TiMnRhPt [F-43m] | r2SCAN | theoretical band gap: 0.00 eV